Within r2SCAN, TiCoRuGa (F-43m) is found to have a partial DOS of Ti 3d states at EF per eV and Ti atom of 0.035, a partial DOS of Co 3d states at EF per eV and Co atom of 0.13, a partial DOS of Ru 4d states at EF per eV and Ru atom of 0.078, a partial DOS of Ga 4s states at EF per eV and Ga atom of 0.00 and a partial DOS of Ga 4p states at EF per eV and Ga atom of 0.008.